crystal; symmetry; method; harmonic average of the effective mass of holes over crystal directions [m_0]
Ag₂PbSiSTe₃; Cm; DFT (LDA); 0.347